| formula | symmetry | system | functional | remark | result |
|---|---|---|---|---|---|
| YSc3In2N6 | C2, No. 5 | point defect Hg_In (site 1 of 2), dopant: Hg, 16.7% | PBEsol | doubtful | net magnetic moment of the simulation cell (spin only) 0.183 Bohr magnetons; largest local magnetic moment (spin contribution) 0.038 Bohr magnetons |
| WFeIr2 | I4/mmm, No. 139 | - | PBEsol | - | volume 14 Å3/atom |
| Ti2GaN | R3m, No. 160 | (11-20) surface, 4.4 Å slab | LDA | doubtful: it includes the strain energy of another functional's geometry | surface energy σ 2.4 J/m^2 |
| Mg4Au3Ga | P4/mmm | neutral Mg vacancy (8-fold site), 32-atom cell, from the pure elements | PBEsol | doubtful | formation enthalpy 1.7 eV |
| fluorite-type PtIn2 | - | (3 1 1) surface, 7.7 Å slab | N12 | doubtful: it includes the strain energy of another functional's geometry | surface energy σ 1.0 J/m^2 |
| Sc5RuAu4 | P4/mmm, No. 123 | (1 1 0) surface, 9.3 Å slab | PBEsol | - | surface energy σ 1.4 J/m^2 |
| BaCdP2O7 | P-1 | Cs substituting for Ba, 1 in 4 | r2SCAN+D3(BJ)-ATM | - | net magnetic moment of the simulation cell (spin only) 1 Bohr magnetons; largest local magnetic moment (spin contribution) 0.188 Bohr magnetons |
| wolframite-type NiMoO4 | P2/c | Bi substituting for Mo, 1 in 8 | r2SCAN | not the ground state | substitution energy E_sub 6.3 eV |